First-principles data

crystal  space group  system  functional  remark  top zone-centre optical mode [1/cm]
C5H4F2OS2  C2/c  -  rVV10  without LO-TO splitting  3090
ZrAuAl  #62  -  PET-MAD-S 1.6 (machine-learned potential)  without LO-TO splitting  352
Rb2TaBr6  #225  -  WC  without LO-TO splitting  215
UNi2P2O10  #2  -  PBEsol  without LO-TO splitting  1048
KSbF6  Fm-3m  -  PBEsol  without LO-TO splitting  642
CsTlHg2Sb2  #164  -  MACE-MPA-0 (machine-learned potential)  without LO-TO splitting  134
AgCo2Cu2Al5  #12  -  MACE-MPA-0 (machine-learned potential)  without LO-TO splitting  346
Zr3CuN  Cmcm  -  PET-MAD-S 1.6 (machine-learned potential)  without LO-TO splitting  495
YTaGe  #129  -  PBEsol  without LO-TO splitting  211
In3GaP4  Amm2  +0.75% biaxial strain in the (001) plane  PBEsol  without LO-TO splitting  336
Cr2Co8In5Ga  #139  -  SevenNet-0 (machine-learned potential)  doubtful: it relaxed to a cell whose proportions differ from the given one's by over 8%; without LO-TO splitting  244
Pb3Mg2Se5  #166  -  MACE-MPA-0 (machine-learned potential)  without LO-TO splitting  271
LiBiS  #11  -  vdW-DF2  without LO-TO splitting  312
Nb3VSi2Sn2  #187  -  PET-OMat-S (machine-learned potential)  without LO-TO splitting  429
CoPb2  #12  -  r2SCAN  doubtful; without LO-TO splitting  221
CaCu2Al  #166  -  SevenNet-l3i5 (machine-learned potential)  without LO-TO splitting  306